Computed values

Calculations on MgZr3N [No. 47] (at 8 GPa) with HSE06 yield a theoretical band gap of 0.0 eV.